DFT results

| Compound | Symmetry | System | Method | Remark | Result |
|---|---|---|---|---|---|
| BaNiCu2 | R-3m | (11-20) surface, 8.3 Å film | HSE06 | doubtful: it includes the strain energy of another functional's geometry | surface energy 0.83 J/m2 |
| AlCo5(10-10) slab | P-62m | 7.4 Å film | PBEsol | - | work function 4.59 eV |